1. B2 CuPd (Pm-3m, No. 221): AM05 (remark: doubtful) mean density of states in a window of roughly ±0.2 eV centred on EF 0.653 states/eV per atom
2. CuAu-ordered InGaP2 (P-4m2, No. 115): PBEsol formation energy -0.3 eV per atom
3. SnSi13 (R3, No. 146): r2SCAN bulk modulus 91 GPa
4. NbMn (Cmmm, No. 65): PBEsol calculated density 8.758 g/cm3, mean nearest-neighbor separation 2.550 Å, a-axis length 3.108 Å, length of lattice vector b 4.461 Å, mean bond length between the Nb site and its 14 nearest neighbours 2.809 Å
5. Ba2AlTaO6 (P4/mmm, No. 123), +3.6% shear strain between [100] and [001]: PBEsol (remark: doubtful) average electron effective mass 0.40 m₀
6. cubic perovskite PbHfO3: r2SCAN calculated density 10.31 g/cm3, mean nearest-neighbor separation 2.230 Å, a-axis length 4.119 Å, smallest separation between any lead atom and another atom 2.912 Å
7. Ir3In (Pm-3m): PBEsol bulk modulus 280 GPa
8. PtAgCu4 (Cm, No. 8): PBE atomic volume 14 Å^3/atom
9. GeSiO4 (Fmmm): r2SCAN a-axis length 5.388 Å, length of lattice vector b 12.82 Å, unit-cell parameter c 13.41 Å, calculated density 2.363 g/cm3, mean nearest-neighbor separation 1.642 Å, shortest O–neighbor distance in the first coordination shell 1.611 Å
10. Al2AsP (P3m1): LDA bulk modulus 81 GPa
11. CuTeMoO6, two-dimensional structure: r2SCAN (remark: doubtful) direction-averaged hole mass mh (harmonic mean) 1.388 m₀
12. CuAu-ordered CuInTe2 (P-4m2, No. 115): PET-OMat-S (machine-learned potential) lowest zone-centre optic mode frequency (negative when imaginary) 43.79 cm^-1